First-principles data

Crystal	Case	Method	Remark	Middle-anion height above the mean metal plane at s = 5.06 Å [Å]
an α-In2Se3-type monolayer of AlInSe2Te (Se-Al-Te-In-Se from the bottom)	the polar form is the one with its fourfold metal below, uniform polarization reversal at fixed lattice, starting with the fourfold metal below and sixfold above, s is the path length over all atoms	r²SCAN+rVV10	not checked against measurements	-0.51